Simulation summary

Formula; System; Functional; Remark; Result
Ir(Me-amd)(CO)2 adsorbed on Ir(111) precovered with 5.6 CO per nm²; 1.61 nm² cell, Me-amd: N,N'-dimethylacetamidinate; rev-vdW-DF2; -; "longest Ir-C bond length within the adsorbate 2.07 Å; longest C-O bond length within the adsorbate 1.18 Å"
IrCl(CO)3 adsorbed on Si-terminated IrSi(011) (axes b < a < c) precovered with 7.6 CH3 per nm²; slab cell with a surface area of 1.57 nm²; rev-vdW-DF2; an adsorbed state may be short-lived; "longest Ir-C bond length within the adsorbate 1.93 Å; longest C-O bond length within the adsorbate 1.16 Å; Ir-Cl bond length within the adsorbate 2.34 Å"